Computed values

[PBEsol on r2SCAN+rVV10 geometries] vacuum-separated ZrO2 (010) slab containing 6 cation planes and constructed from the nonpolar orthorhombic structure (space group Pbcn), indexed with a = 5.0 Å, b = 5.6 Å, c = 5.2 Å, no adsorbates (remark: not checked against measurements; the Pbcn crystal isn't quite a minimum; the film left that phase as it relaxed, and what it became depends on the search): slab energy in excess of the bulk crystal divided by the total area of both surfaces = 1.116 J/m^2, energy difference E − E_m (m: bulk monoclinic P21/c phase) = 462.1 meV per cation, absolute vacuum-level difference between the two surfaces = 0.00 eV
[PBEsol ΔSCF on r2SCAN+rVV10 geometries] dried amorphous SiO2 substrate with exposed, strained silicon sites and 1.4 × 10¹⁴ free OH groups per cm², P atom (bonded to 3 O and C) of intact adsorbed BuPO3H2, adsorbed at an areal density of 0.69/nm² (remark: its lab check passed, but had no case like this; one small patch, and a learned potential made the glass; the surface is metastable, as it has a lower form; at best metastable, as a reacted form is lower): P 2p3/2 core-level binding energy (CLBE, from the surface's pre-adsorption vacuum level, aligned to one measured peak) = 140.29 eV
[ωB97X-D3(BJ)] gaseous GeMe3(OAc)⁺, doublet, cation of: (acetato)trimethylgermane: highest Hirshfeld spin density on any one methyl ligand = 0.77, Hirshfeld spin population on the acetato ligand = 0.04
[r2SCAN+rVV10] clean amorphous Al2O3 surface, reaction Al(hfac)* + Hhfac(g) → Al(hfac)2* + H* (on O) at a top Al atom (originally bonded to 3 O), 1.11 nm² slab cell (remark: not checked against measurements; a state may be metastable; crowded by its periodic images; one patch of a glass that a learned potential made): reaction energy for uptake of the ligand = -1.89 eV
[ωB97X-D3(BJ)] gaseous IrO2H2, name: dihydridodioxoiridium: stockholder (Hirshfeld) charge on Ir = 0.50 e, net charge on each O atom from Hirshfeld population analysis = -0.28 e, net charge on each H atom from Hirshfeld population analysis = 0.02 e, Hirshfeld spin density on Ir = 0.40, per-atom O Hirshfeld spin population = 0.32, per-atom H Hirshfeld spin population = -0.02
[r2SCAN+rVV10] SiMe3F adsorbed on Si(100)-(2×1), with one Cl on each dimer atom, coverage 0.85 per nm², intact: surface distortion energy = 0.00 eV, distortion energy of the adsorbate, E_dist,ads = 0.00 eV, interaction energy (E_int) of the distorted fragments, adsorbate and surface = -0.28 eV, nonlocal dispersion contribution to the adsorption energy = -0.20 eV
[PBEsol] Dy-doped wurtzite AlN with Dy on 33.3% of cation sites, σ = 0, Al32Dy16N48 SQS (one configuration), homogeneous P reversal, wurtzite → h-BN-like → inverted wurtzite (remark: not checked against measurements): switching barrier E_b = 184.3 meV per formula unit, E_reversed − E_initial (dopants fixed in place) = 1.9 meV per formula unit, half the switched polarization along c = 106.5 μC/cm2
[scalar-relativistic r2SCAN] free pair of neutral ruthenium and silver atoms, lowest-lying state found, taken as positive with the positive pole at Ag: dipole moment μ at an interatomic distance of 0.8 Å = -0.89 D, dipole moment μ at an interatomic distance of 0.9 Å = -1.08 D, dipole moment μ at an interatomic distance of 1 Å = -1.36 D, dipole moment μ at an interatomic distance of 1.1 Å = -1.77 D, dipole moment μ at an interatomic distance of 1.2 Å = -1.69 D, dipole moment μ at an interatomic distance of 1.3 Å = -0.81 D
[ωB97X-D3(BJ)] gaseous OCH3, name: methoxy radical: vibrational zero-point energy = 1.000 eV, ω_min (harmonic) = 717 cm-1, highest ν_harm = 3064 cm-1
[HSE06] oxygen interstitial (O_i) in amorphous In-Zn oxide with In:Zn = 2:1, at a site where it rests at charge 0 as a peroxide ion, with O bonded to In at 2.22 Å, In at 2.25 Å, and O bonded to In at 2.22 Å, In at 2.31 Å, Zn at 2.40 Å (remark: a learned potential made the glass; not checked against measurements, and a related check on crystals missed; a single hole may be bound too weakly; one site in one model): E_CBM - E(0/−1) = 0.17 eV, E_CBM - E(−1/−2) = 0.98 eV, E(0/−1) - E_VBM = 1.81 eV, E(−1/−2) - E_VBM = 1.00 eV
[binary-encounter-Bethe (BEB) theory on Hartree-Fock orbitals with an ωB97M-V threshold] gaseous AlCpH2, name: (cyclopentadienyl)dihydridoaluminium (remark: not checked against measurements): peak total electron-impact ionisation cross-section = 14.3 Å², electron kinetic energy at the ionisation cross-section peak (E_peak) = 68 eV
[r²SCAN] Cl substituting for Mo at the coincidence interface of tetragonal MoSi2(110) with β-Si3N4(0001), substitutional at the Mo site under greatest compression, 0.53 nm² per solute, 3:1 supercell matching, rotation 29.9°, in-plane strain in Si3N4 of 3.1% and 2.8% (remark: not checked against measurements; an idealized interface, with no sites tried inside the Si3N4; the solute relaxes over 1 Å off that site): energy change on moving the solute from a substitutional site in bulk MoSi2 to the segregation site = -5.36 eV
[LDA] anatase TiO2 co-doped with 1 Mg and 2 Sb on Ti sites per 8 formula units, lowest in energy of the arrangements tried, cell shape and volume relaxed, space group P2, parent anatase cell axes with a ≤ b (remark: the same calculation in r2SCAN+rVV10 missed its lab check): wavenumber of the soft transverse optical phonon polarised along a = 139 cm-1, soft-mode frequency along the b axis = 139 cm-1, c-axis soft-mode frequency = 311 cm-1, proportion of the ionic dielectric response along a arising from the soft phonon = 0.11, fraction of the b-axis ionic permittivity due to the soft mode = 0.11, relative weight of the soft mode in the phonon part of the permittivity (E ∥ c) = 0.18
[HSE06] bixbyite In2O3 [Ia-3], N on O's site next to interstitial H, in its lowest form at each charge (remark: the pair may not be bound; the supercell may bias an open shell's anisotropy; not checked against measurements): E_f(strained) − E_f(unstrained) for q = +3 at E_F = E_VBM, hydrostatic ΔV/V_0 = -1.5% = 218 meV, E_f(strained) − E_f(unstrained) for q = +3 at E_F = E_VBM, hydrostatic ΔV/V_0 = +1.5% = -223 meV, change in defect formation energy at -2% biaxial strain in the (001) plane, most favorable orientation, charge state +3, Fermi level at the VBM = 223 meV, change in defect formation energy at +2% biaxial strain in the (001) plane, most favorable orientation, charge state +3, Fermi level at the VBM = -370 meV, strain-induced shift in formation energy for the lowest-energy defect orientation, uniaxial stress along [110], -1% strain, q = +3, E_F = E_VBM = 17 meV, strain-induced shift in formation energy for the lowest-energy defect orientation, uniaxial stress along [110], +1% strain, q = +3, E_F = E_VBM = -88 meV
[r²SCAN] amorphous In-Ga-Zn oxide (In:Ga:Zn = 1:3:6), 11 O atoms (those within 4 Å of the defect) at interstitial H (charge -1; as H on metal; nearest metals Zn at 1.7 Å, In at 1.8 Å, In at 2.7 Å, Zn at 3.3 Å and In at 3.4 Å) (remark: not checked against measurements; a learned potential made the glass; usually not the lowest form at this charge; without the cell's charged background, about 0.2 eV higher per unit of positive charge): mean initial-state chemical shift in O 1s binding energy with respect to the same sites in the defect-free host = -0.18 eV
[B2GP-PLYP-D3(BJ)//ωB97X-D3(BJ)] gaseous TiCl2(NH2)⁻, triplet, anion of: amidodichlorotitanium (remark: the singlet is spin-contaminated, so the true gap may differ much): ΔE_elec(singlet − triplet) = 0.24 eV